Computed values

- GeSc2Te4 [I-4]: DFT-r2SCAN volume 37.5 Å3/atom
- Co2PdGe2 [P4/mbm]: DFT-PBEsol volume 12.5 Å3/atom
- NiCu3PtNb [R3m]: DFT-r2SCAN volume 12.7 Å3/atom
- chalcopyrite ZnSiP2 [I-42d]: DFT-PBEsol volume 18.7 Å3/atom
- Zn2Pd8As [Immm]: DFT-r2SCAN volume 15.1 Å3/atom
- PbIr4Ge3 [Pm]: PET-OMAD-S (machine-learned potential) volume 16.7 Å3/atom
- ordered Hf0.5Ti0.5N [Pmmn]: PET-OMAD-S (machine-learned potential) volume 10.4 Å3/atom
- InAgAu2 [I-4m2]: DFT-r2SCAN volume 18.4 Å3/atom